Simulation summary

Within r2SCAN, BaCa2LaNi [P4/mmm] (remark: metallic, and in good metals electrons carry most of the heat) is found to have a ratio of bulk to shear moduli (K/G) of 1.70, a longitudinal wave speed c<sub>L</sub> of 3.50 km/s, a shear-wave speed c<sub>s</sub> of 2.01 km/s, an average sound speed v<sub>avg</sub> of 2.23 km/s, a T<sub>D</sub> of 199 K and a minimum lattice contribution to the thermal conductivity of 0.37 W/m-K.

Ti<sub>2</sub>NpRb<sub>3</sub>O<sub>8</sub> [P-3m1] was studied in r2SCAN, where its local magnetic moment on Np equals 1.81 Bohr magnetons.

BaInSi [Imma] was studied in r2SCAN, where its resistivity–mean free path product along the worst axis equals 46.1 ×10⁻¹⁶ Ω m².

The 119Sn Mössbauer parameters of SnTl<sub>2</sub>I<sub>4</sub> [Cmmm] was studied in r2SCAN+rVV10, where its Sn isomer shift δ (vs. CaSnO<sub>3</sub> or SnO<sub>2</sub>) equals 4.07 mm/s, its Mössbauer quadrupole splitting of tin equals -0.06 mm/s, its principal EFG component V<sub>zz</sub> at the Sn site equals 0.70 ×10²¹ V/m² and its quadrupole asymmetry parameter for tin equals 0.08.

Within r2SCAN, CuNi [P4/nmm] is found to have a resistivity–mean free path product along the worst axis of 9.13 ×10⁻¹⁶ Ω m² and a degree of transport spin polarisation of 54 %.

CdBi<sub>2</sub>Cs<sub>4</sub>Cl<sub>12</sub> [R-3m] was studied in r2SCAN+SOC, where its spin splitting of the valence band equals 0.00 meV, its spin-splitting coefficient α<sub>VB</sub> equals 0.00 eV Å, its spin splitting of the conduction band equals 0.00 meV and its conduction-band spin-splitting coefficient α equals 0.00 eV Å.

Within r2SCAN, RhCoY<sub>2</sub>B<sub>2</sub>N<sub>2</sub> [P-4m2] is found to have a bulk modulus K of 206 GPa.

ZrTiAg4 [P4/mmm] was studied in r2SCAN, where its real permittivity ε′ at 633 nm equals -2.0 and its optical dielectric constant (imaginary part, 633 nm) equals 20.

Within r2SCAN shifted to the HSE06 gap+SOC, Pb<sub>2</sub>KCsAs<sub>2</sub> [P3m1] is found to have a long-wavelength limit of the optical refractive index n<sub>∞</sub> of 3.40, a high-frequency dielectric constant of 11.5, a refractive index at 589 nm of 3.53, a double refraction at long wavelengths of 0.615, a birefringence (λ = 589 nm) of 0.928 and an energy at which direct absorption first reaches 1 per micrometre of 0.54 eV.

Within r2SCAN+rVV10, C<sub>10</sub>H<sub>12</sub>O<sub>4</sub> [P2<sub>1</sub>] is found to have an electron effective mass along the b axis of 15 m₀.

Within r2SCAN+U, MgIn2VO6 [P1] is found to have a N<sub>v</sub> at 300 K of 2.7e+20 cm⁻³, a VB1–VB2 splitting in the spin channel of the VBM of 1.43 eV and an absolute energy difference between the majority- and minority-spin VBMs of 1.36 eV.

AlCuAt<sub>4</sub> [I-4] was studied in r2SCAN+rVV10, where its 3d-projected electron count per Cu site in the occupied bands equals 9.9, its Cu 3d-band center vs. VBM (occupied states) equals -1.01 eV, its 3p-projected electron count per Al site in the occupied bands equals 1.8, its Al 3p-band center vs. VBM (occupied states) equals -5.38 eV, its 6p-projected electron count per At site in the occupied bands equals 5.2 and its At 6p-band center vs. VBM (occupied states) equals -2.39 eV.

AlCoTi [Pnma] was studied in r2SCAN, where its CIE 1976 lightness equals 81, its CIELAB red-green coordinate a* equals 2, its yellowness (b*) equals 2 and its C* (CIELAB color) equals 3.

ZnCuTiZr [Pma2] was studied in r2SCAN, where its total magnetic moment per atom equals 0.27 μB/atom.

YAu2Al4Si [P4/nmm] was studied in r2SCAN, where its imaginary part of the dielectric constant due to interband transitions at 3 eV equals 19 and its imaginary part of the dielectric constant due to interband transitions at 5 eV equals 7.4.

Ba<sub>6</sub>SrZrB<sub>6</sub>O<sub>18</sub> [R-3] was studied in r2SCAN, where its Bader volume averaged over Ba sites equals 23.9 Å3, its Bader volume averaged over Sr sites equals 17.0 Å3, its Bader volume averaged over Zr sites equals 9.9 Å3, its Bader volume averaged over B sites equals 1.7 Å3 and its Bader volume averaged over O sites equals 16.0 Å3.